When As3 Co10 Mg2 P1 (space group C2) is calculated with PBEsol, the density of states within about 0.4 eV of the Fermi level is 1.094 states/eV per atom, the spin polarisation near the Fermi level is -28.73 % and the largest spin moment on one atom is 0.942 μB. When Al2 As1 Ga2 Sb3 (space group P3m1) is calculated with PBEsol, the elastic constant C44 is 24.93 GPa, the Poisson's ratio (Hill average) is 0.268, the Vickers hardness (empirical estimate) is 4.648 GPa, the longitudinal speed of sound in a polycrystal is 4.491 km/s, the transverse speed of sound in a polycrystal is 2.529 km/s and the elastic Debye temperature is 278.1 K. When Cd1 Cu2 Ga2 S6 Zn1 (space group P1) ((001) in-plane biaxial strain of -2.4%) is calculated with evGW0@PBEsol, the calculated smallest direct gap is 1.367 eV. When Fe3 Pt4 Si1 (space group I4/mmm) is calculated with PET-OMat-S (machine-learned potential), the bulk modulus is 171 GPa. When Pd9Ni2S (space group P4/mmm) is calculated with HSE06, the largest spin moment on one atom is 1.434 μB. We ran PBEsol on ordered Ni2In0.5Ga2.5 (space group Cm) and found that its energy of formation is -0.40 eV/atom. When BaSr2RhO5 (space group Immm) is calculated with r²SCAN, the lattice constant a is 3.819 Å, the lattice constant b is 6.004 Å, the lattice constant c is 11.87 Å, the density is 6.049 g/cm³ and the mean distance to the nearest neighbour is 2.215 Å. When Ba2 H2 Se1 (space group I4/mmm) (uniaxial strain ε = -1.6% along [100]) is calculated with r²SCAN, the mean electron mass is 0.50 m_e. We ran r2SCAN+D3(BJ) on Hf2 Nb1 S8 Sn1 (space group P2/m) (+2% strain along the [001] axis, no transverse cell relaxation) and found that its density of states within about 0.4 eV of the Fermi level is 0.267 states/eV per atom, its energy relative to the unstrained cell is 3.600 meV/atom and its uniaxial stress, positive in tension is 2.604 GPa. When Ge2 Ni4 Si2 Zr3 (space group Immm) ((010) in-plane biaxial strain of +1%) is calculated with r2SCAN-L, the density of states within about 0.4 eV of the Fermi level is 0.413 states/eV per atom. When ordered CdS0.75Se0.25 (space group Pc) is calculated with r2SCAN0 (remark: doubtful: it includes the strain energy of another functional's geometry), the energy relative to the Pmn21 order is 1.205 meV/atom. When Cu2 Mn1 Rh5 (space group I4/mmm) ((100) in-plane biaxial strain of +0.8%) is calculated with r²SCAN, the calculated band gap is 0.00 eV. We ran LDA on S10 V4 Zr1 (space group P-3m1) ((0001) in-plane biaxial strain of -3%) and found that its density of states within about 0.4 eV of the Fermi level is 0.621 states/eV per atom and its largest spin moment on one atom is 0.004 μB. We ran optPBE-vdW on Ir2Cu5 (space group R-3m) and found that its volume is 13.2 Å³/atom. When Cr1 Fe2 Ru1 (space group P4/mmm) (uniaxial strain ε = +1.6% along [110]) is calculated with PBEsol+DMFT, the largest lasting moment of a d shell in the paramagnet is 0.705 μB, the largest instantaneous moment of a d shell is 2.078 μB and the mass enhancement of the quasiparticles is 1.776. When SeO2 (space group P42/mbc) is calculated with B3LYP, the onset of strong absorption (10 per μm) is 5.762 eV, the reflectance at 589 nm is 10.86 %, the refractive index at 589 nm is 1.983, the extinction coefficient at 589 nm is 0.000, the refractive index at 193 nm is 2.878 and the extinction coefficient at 193 nm is 0.853. In experiments on it, the refractive index is 1.76 (at 589 nm).